Calculated properties

## MgCd4Zn2Te7 (Imm2, No. 44), +2% [100] uniaxial strain, lateral dimensions fixed
PBEsol results
hole mass (harmonic mean over directions): 0.190 m_e
energy relative to the unstrained cell: 2.352 meV/atom
uniaxial stress, positive in tension: 1.298 GPa

## LaZnGa (Imma, No. 74)
HSE06 results
remark: doubtful: it includes the strain energy of another functional's geometry
energy relative to the Imm2 structure: 76.49 meV/atom